DFT results

compound; system; functional; remark; result
amorphous Si4O5N2; one Ar atom, at one cell's bottleneck, in a ring of 7 Si, 3 N and 4 O atoms, centred 2.16 Å from the nearest atom of the undisturbed glass, closest contact Ar to O 2.50 Å, at the transition state; r²SCAN+rVV10; a learned potential made the glass; "harmonic wavenumber of the guest with the glass held still (highest mode) 320 cm-1; harmonic wavenumber of the guest with the glass held still (2nd highest mode) 200 cm-1"
amorphous Si2N2O; one Kr atom, at one cell's bottleneck, in a ring of 6 Si, 3 N and 3 O atoms, centred 1.46 Å from the nearest atom of the undisturbed glass, closest contact Kr to Si 2.24 Å, at the transition state; r²SCAN+rVV10; "a learned potential made the glass; bonds of the glass change"; "harmonic wavenumber of the guest with the glass held still (highest mode) 290 cm-1; harmonic wavenumber of the guest with the glass held still (2nd highest mode) 190 cm-1"
hydrogenated amorphous silicon carbide (SiC:H) with 42% H (modelled as Si40C44H60); one NO molecule, at one cell's lowest site, centred 2.11 Å from the nearest atom of the undisturbed glass, closest contact N to H 1.88 Å, at rest; r²SCAN+rVV10; "the glass is a bond-switching model; the search can miss sites where the gas takes an electron or reacts"; "harmonic wavenumber of the guest with the glass held still (highest mode) 1830 cm-1; harmonic wavenumber of the guest with the glass held still (2nd highest mode) 270 cm-1; harmonic wavenumber of the guest with the glass held still (3rd highest mode) 170 cm-1; harmonic wavenumber of the guest with the glass held still (4th highest mode) 120 cm-1; harmonic wavenumber of the guest with the glass held still (5th highest mode) 100 cm-1; harmonic wavenumber of the guest with the glass held still (6th highest mode) 70 cm-1"
hydrogen-free silicon oxycarbide glass with 9 atomic percent carbon (simulated as Si₄₂C₁₀O₆₄); one Cl2 molecule, at rest in the lowest-energy site of one cell, centered 3.28 Å from the nearest atom of the pristine glass, shortest contact Cl–O 2.73 Å; r²SCAN+rVV10; "the glass is a bond-switching model; for the intact gas, which may also react with the glass"; "harmonic wavenumber of the guest with the glass held still (highest mode) 540 cm-1; harmonic wavenumber of the guest with the glass held still (2nd highest mode) 110 cm-1; harmonic wavenumber of the guest with the glass held still (3rd highest mode) 110 cm-1; harmonic wavenumber of the guest with the glass held still (4th highest mode) 80 cm-1; harmonic wavenumber of the guest with the glass held still (5th highest mode) 60 cm-1; harmonic wavenumber of the guest with the glass held still (6th highest mode) 40 cm-1"